Computed values

## Al(C2H5)Cl2 adsorbed on Al-terminated Ni2Al3(10-11)
optB88-vdW//rev-vdW-DF2 results
remark: the same calculation in rev-vdW-DF2 missed its lab check on binding energies
harmonic free energy of adsorption at 10 Pa (200 °C): -1.15 eV
harmonic free energy of adsorption at 10 Pa (300 °C): -0.88 eV
harmonic free energy of adsorption at 10 Pa (400 °C): -0.61 eV